Simulation summary

Within r2SCAN+rVV10, MnTe2S6 [C2/m] (at 300 K) is found to have a cutoff frequency for 50% of the phonon heat transport in 100 nm grains of 59 cm^-1 and a cutoff frequency for 90% of the phonon heat transport in 100 nm grains of 136 cm^-1.